{"compound": "Ge2Se5", "space_group": "I4/mcm", "method": "r²SCAN+rVV10", "magnetic moment [μB/atom]": 0.00}
{"compound": "orthorhombic NaCu2MnTc4O12", "space_group": "Immm, No. 71", "method": "r²SCAN+U+rVV10", "magnetic moment [μB/atom]": 0.00}
{"compound": "orthorhombic TiTa7Fe4Ir6Sn8", "space_group": "Pmm2, No. 25", "method": "r2SCAN", "magnetic moment [μB/atom]": 0.00}
{"compound": "LaSc2N3", "space_group": "Pm", "method": "r2SCAN", "magnetic moment [μB/atom]": 0.00}